LuRbPo2 [#166] by r2SCAN+rVV10 -> E(VB) − E(VB−1) 0.00 eV
RhAgCaF6 [#102] by r²SCAN -> mean atomic volume 14.9 Å³/atom
CaPbSn2Cl8 [P-1] by HSE06 -> theoretical band gap 4.06 eV
Bi3O4F [#5] by r2SCAN shifted to the HSE06 gap -> refractive index at 589 nm for light polarized along b 2.22, principal refractive index at 589 nm (18° from a) 2.25, refractive index at 589 nm at 28° to the c axis 2.30
Pb4PdCs3 [#59] by r²SCAN -> mean Bader charge on cesium atoms 0.71 e, mean Bader charge on palladium atoms -0.67 e, mean Bader charge on lead atoms -0.36 e
SnZnPdRh [#119] by r²SCAN -> density of states at the Fermi level 0.38 per eV per atom
AlRhLa3 [#12] by r²SCAN -> unscreened plasma frequency 2.43 eV, v_F,rms 2.95 ×10⁵ m/s, ρλ 26.4 ×10⁻¹⁶ Ω m², minimum plasma frequency 2.20 eV, ħω_p (max) 2.78 eV, ρ × λ (best axis) 21.0 ×10⁻¹⁶ Ω m²
Rh2YLa [#38] by r²SCAN -> ħω_p (intraband, unscreened) 2.58 eV, minimum unscreened plasma energy over polarizations 2.08 eV, energy of the lowest plasmon mode 10.45 eV, quasi-static Q_LSPR (−ε_1/ε_2) at 633 nm 0.01, solar-weighted absorptance of an optically thick sample 41 %, fraction of daylight transmitted by a 10-nm-thick film 19 %
Ga4Zn3NiCa2 [#115] by r²SCAN -> E_f -0.38 eV atom⁻¹
ZnPdTi6 [#200] by r²SCAN -> largest spin magnetic moment in an atom-centered sphere 0.40 μ_B
Y4BaSi5O17 [#11] by r²SCAN -> m_e* (DOS) 0.51 mₑ, effective density of states in the conduction band at 300 K 9e+18 cm⁻³, E_CB2 − E_CB1 0.21 eV, m_h* 14 mₑ, hole DOS mass m_dh 12 mₑ, valence band effective density of states N_v at 300 K 1.1e+21 cm⁻³
Y2AsTe [P63/mmc] by r2SCAN+rVV10 -> density of states at the Fermi level 0.44 per eV per atom
NpOCl2 [#71] by r2SCAN+rVV10 -> effective mass of holes in the b direction 11 mₑ, m_h* along c 12 mₑ, hole effective mass along a 49 mₑ
Mg4Sc5 [#193] by r²SCAN -> shortest Sc–Mg distance 2.92 Å, NN Mg–Mg separation 3.14 Å, NN Sc–Sc separation 3.14 Å
Sn5Ru3La2 [#72], 119Sn nuclear gamma resonance (NGR) spectrum by r²SCAN -> mean isomer shift δ with respect to CaSnO3 or SnO2 1.82 mm/s
Sn12Pd4Sr [#204] by r²SCAN -> density of states at the Fermi level 0.43 per eV per atom